Calculated properties

According to vdW-DF2, the WNb4Ge3 (100) surface [I4/mcm, no. 140] (film thickness 10.0 Å) has a calculated energy band gap of 0.0 eV.

At the DFT-HSE06 level, Cd substituting for Sc (next to 12 Co, 1 Sc and 3 Zr) in Sc3ZrCo8 [R3m] (1 in 9) shows a mean density of states in a window of roughly ±0.4 eV centred on EF of 0.442 states/eV per atom, a spin polarization P close to the Fermi level of 2.50 %, a total magnetic moment per cell of 36.31 Bohr magnetons and a largest atomic spin magnetic moment of 1.963 Bohr magnetons.

According to DFT-HSE06, Ti5Mo3N4 [Pmm2] has a mean density of states in a window of roughly ±0.4 eV centred on EF of 0.421 states/eV per atom.

According to MS1, the Pt_Te^× defect (site 3 of 4) in Pt4SSe3Te4 [Pm, no. 6] (24 atoms/cell) has a mean density of states in a window of roughly ±0.4 eV centred on EF of 0.260 states/eV per atom.

At the HSEsol+SOC level, a (11-20)-oriented film of HfLa2MgO6 (thickness: approx. 11 Å) shows a calculated direct band gap of 5.246 eV.

According to optPBE-vdW, the Sc6SiTe5 (010) surface [C2/m, no. 12] (film thickness 18.3 Å) has an E_vac − EF of 3.6 eV.

According to r²SCAN-L, the Ti_i^× defect in MoTi7C4 [R3m, no. 160] (24 atoms/cell) has a mean density of states in a window of roughly ±0.4 eV centred on EF of 0.624 states/eV per atom.

At the DFT-HSE06 level, a (11-20)-oriented surface of TiSe (titanium monoselenide) [P-6m2, no. 187] (film thickness 10.1 Å) shows an E_vac − EF of 3.6 eV.

At the DFT-HSE06 level, the (100) surface of Mn2CoAl2B2 [Cmmm] (7.1 Å film) (remark: doubtful: it includes the strain energy of another functional's geometry) shows a surface energy of 1.4 J/m².

At the DFT-PBEsol level, the Hf_Co^× defect (site 2 of 3) in Co2FeHf3 [P-3m1, no. 164] (supercell size: 36 atoms, reference: pure elements) shows an energy of formation of 2.5 eV.

At the DFT-r2SCAN level, the Ba_i^× defect in AlBaGeF [P4/nmm, no. 129] (supercell size: 32 atoms, reference: pure elements) (remark: doubtful) shows an energy of formation of 3.3 eV.

According to DFT-HSE06, the AlLa6Sb2 (10-10) surface [P-62m, no. 189] (film thickness 14.7 Å) (remark: doubtful: it includes the strain energy of another functional's geometry) has a surface energy of 0.7 J/m².